First-principles data

## NaSb (sodium antimonide) (space group No. 14), positive charge carriers (holes)
HSE06 with spin–orbit coupling results
S (600 K, doping 1e+18 cm⁻³): 655 μV K⁻¹
S (600 K, doping 1e+19 cm⁻³): 459 μV K⁻¹
S (600 K, doping 1e+20 cm⁻³): 267 μV K⁻¹
S (600 K, doping 1e+21 cm⁻³): 100 μV K⁻¹

## ZnSr2PN (space group No. 11)
HSE06 with spin–orbit coupling results
intrinsic conductivity per unit relaxation time (σ/τ) at T = 900 K: 0.00038 ×10¹⁸ per Ω m s

## Ca5ZnO6 (calcium zinc oxide) (space group No. 12), positive charge carriers (holes)
r2SCAN with spin–orbit coupling results
S (300 K, doping 1e+18 cm⁻³): 815 μV K⁻¹
S (300 K, doping 1e+19 cm⁻³): 617 μV K⁻¹
S (300 K, doping 1e+20 cm⁻³): 420 μV K⁻¹
S (300 K, doping 1e+21 cm⁻³): 229 μV K⁻¹

## CsGdZnTe3 (cesium gadolinium zinc telluride) (space group No. 63)
r2SCAN+rVV10 results
Zn a-axis RMS displacement at 298 K: 0.132 Å
u_rms(Zn) along b at 298 K: 0.149 Å
square root of the c-axis mean-square displacement (MSD) of Zn at 298 K: 0.120 Å
Te a-axis RMS displacement at 298 K: 0.112 Å
u_rms(Te) along b at 298 K: 0.124 Å
square root of the c-axis mean-square displacement (MSD) of Te at 298 K: 0.115 Å